Calculated properties

oxygen vacancy near the a-HfO2/a-In2O3 interface (4.2 Å into the amorphous In2O3 from interface 2, at a site bonded to 4 In) was studied in hybrid DFT (HSE06) (remark: one site in one model; shallow levels aren't counted; the defect moves or rebonds away from this site; a lower structure may be missing), where its Fermi-level-independent charge state in the band gap of amorphous In2O3 equals 2 e.